Simulation summary

With GGA-PBEsol, we obtain for a thin (100)-oriented layer of Al2Ti2Hf (~7 Å thick, indexed on the ordered crystal's axes, outermost Al replaced by Mg) a spin polarization near the Fermi level of -6.08 % and a max. atomic spin moment ms of 0.208 Bohr magnetons.
Calculations on tetragonal Ga4NAs2Sb (I-42m) with PET-OMat-S+D3(BJ) (machine-learned potential) yield a Voigt–Reuss–Hill shear modulus of 45.35 GPa, an E_Hill of 114.0 GPa, a c11 of 123.5 GPa, a c12 of 55.30 GPa, a c13 of 58.80 GPa and a c33 of 111.9 GPa.
With r²SCAN, we obtain for a neutral Ti vacancy (site 1 of 2) in HfZr2Ti3N6 (P2/m) (24-atom cell) a mean radial shift ⟨Δr⟩ of the defect's first neighbours (negative if inward) of 0.145 Å and a maximum change in position of a host atom of 0.147 Å.
With r²SCAN, we obtain for the (100) tetragonal La4CaN4 surface (I4/m) (film thickness 8.2 Å) a N(E) within ~0.2 eV of EF of 0.386 states/eV per atom.
Calculations on V4AgS8 (I-4m2) with r2SCAN+D3(BJ) yield a N(E) within ~0.4 eV of EF of 0.858 states/eV per atom.
Calculations on tetragonal Co4Fe (I4/m) with HSE (remark: doubtful: it includes the strain energy of another functional's geometry) yield a formation energy of -0.24 eV per atom.
Calculations on Y3RuO7 (C2221) with HISS (remark: not the ground state) yield a calculated width of the largest electronic gap close to EF of 2.898 eV, a calculated energy gap between occupied and unoccupied states of 2.898 eV and a max. atomic spin moment ms of 1.968 Bohr magnetons.
With HSE, we obtain for a thin (110)-oriented layer of AuMgBa2 (~8 Å thick, indexed on the ordered crystal's axes, outermost Au replaced by Ni) a N(E) within ~0.2 eV of EF of 0.898 states/eV per atom.
With GGA-PBEsol, we obtain for arsenic incorporated on the oxygen sublattice in rhombohedral RuLaBa2O6 (R-3) (1/18 substitution) (remark: not the ground state) a net magnetic moment of the simulation cell (spin only) of 8 Bohr magnetons and a max. atomic spin moment ms of 1.543 Bohr magnetons.
Calculations on Al3In2As2Sb3 (Cm) with PET-MAD-S 1.6+D3(BJ) (machine-learned potential) yield a Voigt–Reuss–Hill shear modulus of 26.40 GPa, an E_Hill of 68.12 GPa, a highest Gamma-point phonon wavenumber of the calculated cell of 345.3 cm⁻¹, an alloy formation enthalpy from the Cm parent compounds In5As2Sb3 and Al5As2Sb3 of 4.993 meV atom⁻¹, a ν_VRH of 0.290 and an empirically estimated Vickers hardness of 3.987 GPa.
Calculations on oxygen incorporated on the nitrogen sublattice in a sheet of AlB2N3 (8.33% O substitution) with r²SCAN yield an electron affinity χ of 2.01 eV.
With HSE, we obtain for tetragonal SnCdRb2Te4 (I-42m) a V/N of 37.8 Å^3/atom.